First-principles data

amorphous Si78Mg22 oxide by r²SCAN+rVV10 (remark: a learned potential made the glass) → mass density 2.310 g/cm3, Young's modulus 64.6 GPa, average coordination number of the cations 4.10, mean bond distance 1.716 Å, formation energy E_f -2.94 eV atom⁻¹
melt-quenched amorphous SiBC:H (8 at.% Si, 23 at.% B, 43 at.% C and 26 at.% H, density 2.093 g/cm³) by r²SCAN with HSE06's shift (remark: a learned potential made the glass; this method failed a lab check: refractive index) → refractive index n at λ = 633 nm 2.349
melt-quenched amorphous Si₂₅.₂Y₉.₈O₆₅ by r²SCAN with HSE06's shift (remark: a learned potential made the glass) → calculated Tauc gap 6.70 eV, refractive index n at λ = 633 nm 1.628
amorphous Al44B31Ca17Si8 oxide by r2SCAN (remark: a learned potential made the glass) → ε(0) 6.96